HISS predicts that O_i point defect near the interface of a-La₂O₃ on a-SiO₂ (3.3 Å from interface 1 in a-La₂O₃, coordinated by 3 La and 1 O in the 0 charge state and by 4 La in the -2 charge state) (remark: one site in one model; a metastable level in HSE06; the defect moves or rebonds away from this site; the same calculation in HSE06 missed its lab check) has a 0/-1 trap level above the valence band edge of amorphous La₂O₃ of 2.75 eV.
HSE06 gives an O vacancy near the interface of amorphous La2O3 on amorphous HfO2 (4.9 Å into the amorphous La2O3 from interface 1, at a site bonded to 4 La) (remark: one site in one model; the defect moves or rebonds away from this site; not converged with the cell's size; a lower structure may be missing; this method missed its lab check) a +2/+1 trap level above the valence band edge of amorphous La₂O₃ of 3.69 eV, a trap depth below the conduction band of amorphous La₂O₃, +2/+1 transition of 1.03 eV, a +2/+1 trap level above the valence band edge of amorphous HfO₂ of 4.40 eV and a trap depth below the conduction band of amorphous HfO₂, +2/+1 transition of 1.15 eV.